Calculated properties

crystal; symmetry; theory; remark; enthalpy of formation [eV per atom]; experimental value
SnPb4Te5; Immm; GGA-PBEsol; -; -0.36; -
InCd2AgSe4; I-42m; r²SCAN; -; -0.65; -
CaBaTe2; P4/mmm; BLYP; -; -1.86; -
Pd4CdMgCa4; C2/m; optB86b-vdW; doubtful: it includes the strain energy of another functional's geometry; -0.67; -
Ga2AlInSe6; Cm; HSE; -; -0.68; -
AlPS4; I222; MS-PBEl; doubtful: it includes the strain energy of another functional's geometry; -0.61; -
Si3GeSn2; P3m1; MS2; doubtful: it includes the strain energy of another functional's geometry; 0.16; -
SnMgTeO6; P312; SCAN+rVV10; -; -1.86; -
GaCuSe2; I-42m; PET-MAD-S 1.6 (machine-learned potential); -; -0.46; GaCuSe2 (I-42d): formation enthalpy -316.6 kJ/mol
Cu2LiSr; R-3m; r2SCAN+SOC; doubtful: it includes the strain energy of another functional's geometry; -0.01; -
Ti6Ga2O; P-3m1; HSE; -; -0.94; -
Rh2Mo; Cmcm; HSE; -; -0.30; -